Calculated properties

PtCo2Rh3Al6 [Cmmm] by DFT-PBEsol → magnetization M 0.08 μ_B/atom
ZrGe3S2Se6 [P1] by rev-vdW-DF2 → near-Fermi-level density of states (DOS, window half-width ≈ 0.4 eV) 0.379 states/eV per atom
CuZn3Ga (100) surface [Cmcm], 8.6 Å film by DFT-HSE06 (remark: doubtful) → near-Fermi-level density of states (DOS, window half-width ≈ 0.2 eV) 0.279 states/eV per atom
D022 NbPd3 [I4/mmm], Y substituting for Nb, 1 in 9 by BEEF-vdW (remark: doubtful: it includes the strain energy of another functional's geometry) → energy of substitution -1.64 eV
FeCo4PtNi6 [Immm] by EAM (force field) → compression modulus 182 GPa
Mg4NiAu2 [R-3m], neutral gold-on-nickel antisite, 28-atom cell, from the pure elements by DFT-r2SCAN → ΔE_f -0.95 eV
Ta3VCo2 [Fmm2] by SOGGA11 → near-Fermi-level density of states (DOS, window half-width ≈ 0.4 eV) 1.119 states/eV per atom, E_mix (ref. Ta2Co and V2Co, both I4/mcm) 19.84 meV/atom
scheelite-type barium tungstate, bismuth dopant on a barium site, 1 in 4 by DFT-PBEsol → total magnetization of the cell 1 μ_B, largest single-site spin moment (m_max) 0.222 μ_B
InGa4N2As3 (11-20) surface [R3m], 7.4 Å film by DFT-PBEsol → specific surface energy 0.05 J/m^2
barium nickelate (BaNiO3) [P63mc], hafnium dopant on a nickel site, 1 in 6 by LDA+U → calculated widest DOS gap near the Fermi level E_F 1.399 eV, calculated gap between the highest occupied and lowest unoccupied levels 1.399 eV
Mg6CdZnO8 [Cmmm], neutral vacant oxygen site (next to 2 Cd, 2 Mg and 2 Zn), 32-atom cell, from the pure elements by DFT (LDA) → ΔE_f 4.02 eV
La2Cu3Ga4Ge [P-4m2], neutral vacant copper site (4-fold site), 40-atom cell, from the pure elements by DFT-r2SCAN → ΔE_f 0.53 eV
SrNiCuSi (11-20) surface [P-6m2], 6.1 Å film by DFT-HSE06 (remark: doubtful: it includes the strain energy of another functional's geometry) → specific surface energy 1.16 J/m^2
Ca5ZnIn4 [P4/mmm], (110) surface, 10.7 Å film by DFT-r2SCAN (remark: doubtful: the cells may differ in a second way, such as a distortion that only some of them made, so their differences needn't come from the stated change) → work function 3.15 eV
SnGe2Se2Te [P3m1], Bi substituting for Ge (site 2 of 4), 1 in 12 by PET-OMat-S (machine-learned potential) → energy of substitution 0.13 eV
Fe2Rh8Zn2SnPb3 [I4/mmm] by DFT-PBEsol → ΔH_f -0.12 eV atom⁻¹
Ba8Pt3Pd2 [C2/m], neutral Pd vacancy, 26-atom cell, from the pure elements by DFT-r2SCAN → ΔE_f 0.72 eV
Mo2Cr [P-3m1] by TASK → near-Fermi-level density of states (DOS, window half-width ≈ 0.4 eV) 0.673 states/eV per atom
BaIr2RhGa4 [R-3m], nickel dopant on an iridium site, 1 in 8 by PET-OMat-S (machine-learned potential) → energy of substitution 0.35 eV
L10 NbIr, palladium dopant on an iridium site, 1 in 16 by DFT-r2SCAN → near-Fermi-level density of states (DOS, window half-width ≈ 0.4 eV) 0.746 states/eV per atom
Ti5Sn3 [P63/mcm], lead dopant on a tin site, 1 in 12 by DFT (LDA) → near-Fermi-level density of states (DOS, window half-width ≈ 0.4 eV) 0.981 states/eV per atom
Y2Pt3CuGe4 [P-4m2], neutral vacant yttrium site, 30-atom cell, from the pure elements by MACE-MPA-0 (machine-learned potential) → ΔE_f 3.81 eV
TiMoSn (110) surface [I4/mmm], 4.4 Å film by SCAN+rVV10 → work function 4.26 eV
RbKNaSb [F-43m] by DFT-HSE06 → volume per atom 34.8 Å³/atom
Sc4HfPd5 [P4/mmm] by DFT-HSE06 (remark: doubtful: it includes the strain energy of another functional's geometry) → ΔH_f -0.99 eV atom⁻¹
fcc ruthenium monohydride, iron dopant on a ruthenium site, 1 in 16 by DFT-PBEsol → energy of substitution -0.13 eV
BiInO3 [Pna21], (100) surface, 11.9 Å film by MACE-MPA-0 (machine-learned potential) → specific surface energy 0.72 J/m^2
Ti3S [Cmcm], phosphorus dopant on a sulfur site, 1 in 6 by optB86b-vdW (remark: doubtful: it includes the strain energy of another functional's geometry) → energy of substitution 0.26 eV
γ-palladium(II) chloride [P21/c], sheet, 1 layer by rev-vdW-DF2 → calculated lowest direct bandgap 1.016 eV
MgI2 [P3m1], sheet, 1 layer by r²SCAN+D3(BJ)+SOC → m_e* 0.40 mₑ
ordered Hf0.6Ti0.4C (010) surface [Immm], 9.0 Å film by optB88-vdW → near-Fermi-level density of states (DOS, window half-width ≈ 0.2 eV) 0.167 states/eV per atom
Zr5In3 (110) surface [Fmmm], 5.1 Å film by DFT-r2SCAN → calculated E_gap 0.00 eV